DFT results

bare (0001)-oriented ruthenium surface, surface Ru atom (bonded to H and 9 Ru, and to C of the adsorbate; 0.1 Å above the adsorbate-free surface's top heavy atom) beside reacted MeCHO (split into C2H3O (on Ru) and H (on Ru)), surface concentration Γ = 0.99 nm⁻² by r²SCAN on r²SCAN+rVV10 geometries (remark: other products may be lower) → Bader charge on Ru in the ground state 0.14 e, net Bader charge of the core-ionized ruthenium atom, core-hole charge included -0.18 e